At the r2SCAN on HSE06 geometries level, a substitutional Ba impurity at the Hf site complexed with a substitutional Ba impurity at the Hf site (BaHf–BaHf) in monoclinic hafnium oxide (charge -1, spin 1/2, about C1 symmetry, nucleus: Hf with 7 O at 2.03 to 2.23 Å, 6.57 Å from the atom with the most spin) (remark: this charge is never the stable one; the isotropic part lacks core polarization) shows an isotropic hyperfine coupling constant of ¹⁷⁷Hf of 3.78 MHz and an axial part (A∥ − A_iso)/2 of the ¹⁷⁷Hf hyperfine tensor of 0.28 MHz.